{"compound": "Rb2Pd3S4", "space_group": "Fddd", "method": "r2SCAN", "static permittivity": 10}
{"compound": "Ca2ScTaO6", "space_group": "P2_1/c", "method": "r2SCAN", "static permittivity": 30}